Calculated properties

crystal, space group, case, theory, remark, result
RuSi (ruthenium monosilicide), "Pm-3m, #221", 0.2 atomic percent excess silicon, RPBE + dilute-defect thermodynamics, the same calculation in r2SCAN missed its lab check on diffusion in compounds, "effective activation energy at 300 °C of diffusion by the Ru vacancy, formation plus migration 3.65 eV; effective activation energy at 300 °C of diffusion by the Si vacancy, formation plus migration 3.09 eV; effective activation energy at 300 °C of diffusion by the Ru antisite-vacancy pair, formation plus migration 8.42 eV; effective activation energy at 300 °C of diffusion by the divacancy, formation plus migration 3.72 eV"
Ru2Si, "Pnma, #62", 0.2 atomic percent excess silicon, PBEsol + dilute-defect thermodynamics, the same calculation in r2SCAN missed its lab check on diffusion in compounds, "effective activation energy at 300 °C of diffusion by the Ru vacancy, formation plus migration (along a) 3.26 eV; effective activation energy at 300 °C of diffusion by the Si vacancy, formation plus migration (along a) 5.92 eV"